DFT results

Compound; Case; Theory; Remark; Result
a-In-Zn-O (cation ratio In:Zn = 1:5); In atom (bonded to 5 O at 2.09 to 2.25 Å), defect-free, quenched sample 3; HSE06 on r²SCAN geometries; "such values missed their lab check, which had only other elements; a learned potential made the glass; the sign means little, as η is near 1"; nuclear quadrupole interaction constant C_Q(¹¹⁵In) 259 MHz
a-In-Zn-O (cation ratio In:Zn = 5:1); In atom (bonded to 5 O at 2.02 to 2.21 Å), defect-free, quenched sample 7; r2SCAN meta-GGA; "such values missed their lab check, which had only other elements; a learned potential made the glass"; "nuclear quadrupole interaction constant C_Q(¹¹⁵In) -135 MHz; asymmetry η_Q of the quadrupole coupling tensor 0.46"
amorphous InGaZnO_x (In/Ga/Zn molar ratio 10/1/1); "In atom (bonded to 5 O and 1 H; to 6 O without the defect; 2.10 Å from the defect) at an O vacancy holding two H (charge +2; as one H on metal and a hydroxyl; the missing O was bonded to 3 In and 1 Ga; nearest metals Ga at 1.8 Å, In at 2.2 Å, In at 2.5 Å, In at 2.8 Å and In at 3.6 Å)"; HSE06 on r²SCAN geometries; "such values missed their lab check, which had only other elements; a learned potential made the glass; includes a lasting rearrangement of the glass"; nuclear quadrupole interaction constant C_Q(¹¹⁵In) -165 MHz
amorphous In-Zn oxide (In:Zn = 2:1); In atom (bonded to 6 O at 2.05 to 2.52 Å), defect-free, quenched sample 5; r2SCAN meta-GGA; "such values missed their lab check, which had only other elements; a learned potential made the glass"; "nuclear quadrupole interaction constant C_Q(¹¹⁵In) -185 MHz; asymmetry η_Q of the quadrupole coupling tensor 0.79"
amorphous InGaZnO_x (In/Ga/Zn molar ratio 2/1/2); "In atom (bonded to 5 O; to 6 O without the defect; 3.82 Å from the defect) at an O vacancy holding two H (charge +2; as one H on metal and a hydroxyl; the missing O was bonded to 3 In and 1 Zn; nearest metals Zn at 1.9 Å, In at 2.1 Å, In at 2.2 Å, Ga at 3.7 Å and In at 3.8 Å)"; LAK on r²SCAN geometries; "such values missed their lab check, which had only other elements; a learned potential made the glass; the sign means little, as η is near 1"; nuclear quadrupole interaction constant C_Q(¹¹⁵In) -333 MHz
a-In-Zn-O (cation ratio In:Zn = 1:1); "In atom (bonded to 6 O; 3.67 Å from the defect) at an O vacancy (charge +2; the missing O was bonded to 2 In and 2 Zn; nearest metals Zn at 2.1 Å, In at 2.3 Å, Zn at 2.5 Å, In at 3.0 Å and In at 3.6 Å)"; LAK on r²SCAN geometries; "such values missed their lab check, which had only other elements; a learned potential made the glass; includes a lasting rearrangement of the glass"; nuclear quadrupole interaction constant C_Q(¹¹⁵In) -76 MHz
amorphous InGaZnO_x (In/Ga/Zn molar ratio 2/1/3); "In atom (bonded to 5 O; to 6 O without the defect; 2.34 Å from the defect) at an O vacancy (charge 0; the missing O was bonded to 2 In, 1 Ga and 1 Zn; nearest metals In at 2.3 Å, In at 2.4 Å, Zn at 2.5 Å, Ga at 3.0 Å and Zn at 3.2 Å)"; HSE06 on r²SCAN geometries; "such values missed their lab check, which had only other elements; a learned potential made the glass"; nuclear quadrupole interaction constant C_Q(¹¹⁵In) -269 MHz
a-In-Ga-O (cation ratio In:Ga = 1:1); "In atom (neighbours O at 2.07, 2.12, 2.16, 2.33 and 2.40 Å; H at 1.81 Å; nearest metal Ga at 3.01 Å; 1.81 Å from the defect) at an O vacancy holding one H (charge -1; as H on metal; the missing O was bonded to 2 In and 1 Ga; nearest metals Ga at 1.5 Å, In at 1.8 Å, In at 2.3 Å, Ga at 3.0 Å and Ga at 3.3 Å)"; HSE06 on r²SCAN geometries; "such values missed their lab check, which had only other elements; a learned potential made the glass; it may ionize in a larger cell; metals trap two of the electrons, and in HSE06 such forms are almost never as stable as charge +1; the sign means little, as η is near 1"; "nuclear quadrupole interaction constant C_Q(¹¹⁵In) -199 MHz; asymmetry η_Q of the quadrupole coupling tensor 0.94"
amorphous InGaZnO_x (In/Ga/Zn molar ratio 5/1/3); "In atom (bonded to 6 O; 2.07 Å from the defect) at an O vacancy (charge +2; the missing O was bonded to 2 In and 2 Zn; nearest metals In at 2.1 Å, Zn at 2.4 Å, In at 2.6 Å, Zn at 2.8 Å and Zn at 2.8 Å)"; r2SCAN meta-GGA; "such values missed their lab check, which had only other elements; a learned potential made the glass; includes a lasting rearrangement of the glass"; "nuclear quadrupole interaction constant C_Q(¹¹⁵In) -266 MHz; asymmetry η_Q of the quadrupole coupling tensor 0.58"
am-In₂O₃; "In atom (bonded to 6 O; 3.96 Å from the defect) at interstitial H (charge +1; as a hydroxyl; nearest metals In at 2.6 Å, In at 2.6 Å, In at 2.6 Å, In at 2.7 Å and In at 2.8 Å)"; HSE06 on r²SCAN geometries; "such values missed their lab check, which had only other elements; a learned potential made the glass"; nuclear quadrupole interaction constant C_Q(¹¹⁵In) 187 MHz
a-In-Ga-O (cation ratio In:Ga = 1:2); In atom (bonded to 6 O at 2.12 to 2.25 Å), defect-free, quenched sample 4; HSE06 on r²SCAN geometries; "such values missed their lab check, which had only other elements; a learned potential made the glass"; nuclear quadrupole interaction constant C_Q(¹¹⁵In) 115 MHz
a-In-Ga-O (cation ratio In:Ga = 3:1); "In atom (bonded to 5 O and 1 H; to 6 O without the defect; 2.36 Å from the defect) at an O vacancy with one H 3.6 Å away (charge -1; as H on metal; the missing O was bonded to 3 In and 1 Ga; the metals nearest to the vacant site are Ga at 1.3 Å, In at 1.7 Å, In at 2.6 Å, In at 2.6 Å and In at 3.7 Å)"; HSE06 on r²SCAN geometries; "such values missed their lab check, which had only other elements; a learned potential made the glass; metals trap two of the electrons, and in HSE06 such forms are almost never as stable as charge +1"; nuclear quadrupole interaction constant C_Q(¹¹⁵In) 176 MHz
amorphous InGaZnO_x (In/Ga/Zn molar ratio 5/1/6); In atom (bonded to 5 O at 2.08 to 2.34 Å), defect-free, quenched sample 7; r2SCAN meta-GGA; "such values missed their lab check, which had only other elements; a learned potential made the glass"; "nuclear quadrupole interaction constant C_Q(¹¹⁵In) 246 MHz; asymmetry η_Q of the quadrupole coupling tensor 0.58"
amorphous InGaZnO_x (In/Ga/Zn molar ratio 3/2/1); "In atom (neighbours O at 2.12, 2.14, 2.15 and 2.19 Å; H at 1.76 Å; nearest metal Ga at 3.15 Å; 1.76 Å from the defect) at interstitial H (charge -1; as H on metal; nearest metals In at 1.8 Å, Zn at 2.1 Å, Ga at 2.7 Å, Zn at 3.1 Å and Ga at 3.5 Å)"; r2SCAN meta-GGA; "such values missed their lab check, which had only other elements; a learned potential made the glass; usually not the lowest form at this charge"; "nuclear quadrupole interaction constant C_Q(¹¹⁵In) -184 MHz; asymmetry η_Q of the quadrupole coupling tensor 0.43"
amorphous In-Ga oxide (In:Ga = 1:5); "In atom (bonded to 6 O; 3.39 Å from the defect) at interstitial H (charge +1; as a hydroxyl; nearest metals Ga at 2.3 Å, Ga at 2.5 Å, Ga at 2.5 Å, Ga at 2.7 Å and Ga at 3.2 Å)"; LAK on r²SCAN geometries; "such values missed their lab check, which had only other elements; a learned potential made the glass"; nuclear quadrupole interaction constant C_Q(¹¹⁵In) 215 MHz
amorphous InGaZnO_x (In/Ga/Zn molar ratio 3/1/1); "In atom (with a share of the trapped electrons; neighbours O at 2.08, 2.26 and 2.45 Å; H at 2.03 Å; nearest metal Ga at 2.71 Å; 1.5 Å from the defect) at an O vacancy with one H 2.7 Å away (charge -1; as H on metal; the missing O was bonded to 2 In and 1 Ga; the metals nearest to the vacant site are In at 1.5 Å, Ga at 1.7 Å, In at 2.9 Å, Zn at 3.2 Å and In at 3.3 Å)"; HSE06 on r²SCAN geometries; "such values missed their lab check, which had only other elements; a learned potential made the glass; metals trap two of the electrons, and in HSE06 such forms are almost never as stable as charge +1; includes a lasting rearrangement of the glass"; "nuclear quadrupole interaction constant C_Q(¹¹⁵In) -539 MHz; asymmetry η_Q of the quadrupole coupling tensor 0.42"
a-In-Ga-O (cation ratio In:Ga = 2:1); In atom (bonded to 6 O at 2.16 to 2.24 Å), defect-free, quenched sample 3; r2SCAN meta-GGA; "such values missed their lab check, which had only other elements; a learned potential made the glass"; "nuclear quadrupole interaction constant C_Q(¹¹⁵In) -63 MHz; asymmetry η_Q of the quadrupole coupling tensor 0.45"
a-In-Zn-O (cation ratio In:Zn = 1:2); "In atom (bonded to 5 O; 3.94 Å from the defect) at an O vacancy (charge +2; the missing O was bonded to 2 In and 2 Zn; nearest metals Zn at 2.1 Å, Zn at 2.3 Å, In at 2.4 Å, In at 2.4 Å and Zn at 2.8 Å)"; HSE06 on r²SCAN geometries; "such values missed their lab check, which had only other elements; a learned potential made the glass; includes a lasting rearrangement of the glass"; nuclear quadrupole interaction constant C_Q(¹¹⁵In) 174 MHz
amorphous InGaZnO_x (In/Ga/Zn molar ratio 2/3/1); "In atom (neighbours O at 2.11, 2.18, 2.18 and 2.20 Å; H at 1.79 Å; nearest metal Ga at 2.82 Å; 1.79 Å from the defect) at interstitial H (charge -1; as H on metal; nearest metals In at 1.8 Å, In at 2.1 Å, Ga at 2.7 Å, Ga at 2.8 Å and In at 3.2 Å)"; HSE06 on r²SCAN geometries; "such values missed their lab check, which had only other elements; a learned potential made the glass; the structure isn't a minimum in HSE06; usually not the lowest form at this charge; includes a lasting rearrangement of the glass"; "nuclear quadrupole interaction constant C_Q(¹¹⁵In) 199 MHz; asymmetry η_Q of the quadrupole coupling tensor 0.03"
amorphous InGaZnO_x (In/Ga/Zn molar ratio 1/4/1); "In atom (with a share of the trapped electrons; neighbours O at 2.07, 2.18, 2.34 and 2.47 Å; nearest metal Ga at 2.64 Å; 1.81 Å from the defect) at an O vacancy (charge 0; the missing O was bonded to 1 In, 1 Ga and 1 Zn; nearest metals Ga at 1.5 Å, In at 1.8 Å, Zn at 2.5 Å, Ga at 3.3 Å and Ga at 3.5 Å)"; LAK on r²SCAN geometries; "such values missed their lab check, which had only other elements; a learned potential made the glass"; "nuclear quadrupole interaction constant C_Q(¹¹⁵In) -381 MHz; asymmetry η_Q of the quadrupole coupling tensor 0.68"
amorphous InGaZnO_x (In/Ga/Zn molar ratio 4/1/1); In atom (bonded to 6 O at 2.08 to 2.31 Å), defect-free, quenched sample 7; r2SCAN meta-GGA; "such values missed their lab check, which had only other elements; a learned potential made the glass"; "nuclear quadrupole interaction constant C_Q(¹¹⁵In) -223 MHz; asymmetry η_Q of the quadrupole coupling tensor 0.59"
amorphous InGaZnO₄ with a low mass density of 5.53 g cm⁻³; "In atom (with a share of the trapped electrons; neighbours O at 2.11, 2.17, 2.21 and 2.54 Å; nearest metal Zn at 2.73 Å; 1.75 Å from the defect) at an O vacancy with one H 3.2 Å away (charge -1; as H on metal; the missing O was bonded to 3 In and 1 Ga; the metals nearest to the vacant site are Zn at 1.4 Å, In at 1.8 Å, In at 2.3 Å, Ga at 3.0 Å and Ga at 3.5 Å)"; HSE06 on r²SCAN geometries; "such values missed their lab check, which had only other elements; a learned potential made the glass; metals trap two of the electrons, and in HSE06 such forms are almost never as stable as charge +1; includes a lasting rearrangement of the glass"; "nuclear quadrupole interaction constant C_Q(¹¹⁵In) -306 MHz; asymmetry η_Q of the quadrupole coupling tensor 0.31"
amorphous In-Ga-Zn oxide (In:Ga:Zn = 3:1:2); "In atom (bonded to 6 O; 2.79 Å from the defect) at interstitial H (charge +1; as a hydroxyl; nearest metals Zn at 2.4 Å, In at 2.5 Å, Zn at 2.7 Å, In at 2.8 Å and Ga at 2.8 Å)"; r2SCAN meta-GGA; "such values missed their lab check, which had only other elements; a learned potential made the glass"; "nuclear quadrupole interaction constant C_Q(¹¹⁵In) -209 MHz; asymmetry η_Q of the quadrupole coupling tensor 0.56"